Calculated properties

[r²SCAN] MoSSe (P-3m1), sheet, 3 layers (remark: doubtful): electron affinity χ = 3.92 eV
[HSE06@PBE] (010) CdSSe2Zn2 surface (Cm), 4.1 Å slab: electron affinity χ = 3.37 eV
[vdW-DF-cx] (11-20) ordered Sc0.5Al0.5N surface (R3m), 4.8 Å slab: electron affinity χ = 2.55 eV
[PBE+D3(BJ)] 1T-stannic selenide (P-3m1), 2D form, 1 layer thick: electron affinity χ = 5.22 eV; vs measured: SnSe2 (P-3m1): electron affinity 5.18 eV (n-type)
[PBE] ClCuTe2, 2D form: electron affinity χ = 4.27 eV
[PBEsol] SSeSn, 2D form (remark: doubtful): electron affinity χ = 5.17 eV
[PBE+D3(BJ)] MoWSe4 (C2/m), sheet, 2 layers: electron affinity χ = 3.83 eV
[LAK] InGa2PSb2 (Imm2), (010) surface, 8.6 Å film: electron affinity χ = 4.11 eV